Computed values

When a Mo substitutional on Ga in β-Ga2O3 in No. 12 (tetrahedral Ga site, charge +1, 2 unpaired electrons) is calculated with r2SCAN, the distance from Mo to O (the nearest O) is 1.86 Å, the stretching force constant between Mo and O (the nearest O) is 19.2 eV/Å², the distance from Mo to O (the 2nd nearest O) is 1.92 Å, the stretching force constant between Mo and O (the 2nd nearest O) is 15.4 eV/Å², the distance from Mo to O (the 3rd to 4th nearest O) is 1.93 Å and the stretching force constant between Mo and O (the 3rd to 4th nearest O) is 14.3 eV/Å².